Calculated properties

Formula  Case  Theory  Electron affinity [eV]
ZrSe3  sheet, +2.4% biaxial strain in its plane  DFT-r2SCAN  4.6